First-principles data

r2SCAN+rVV10 predicts that the reaction MoCp2H2 → MoH(C5H5)2* + H* (MoCp2H2 = bis(cyclopentadienyl)dihydridomolybdenum) on bare C54-phase TiSi2(001) (1.57 nm² of surface per supercell) (remark: the slab has a lower form) has a dTS(Mo–H) of the bond cleaved in the reaction of 2.22 angstrom, a lower limit of the transition-state imaginary frequency of 685 1/cm and a zero-point energy of the transition state less that of the separated reactants of -0.13 eV.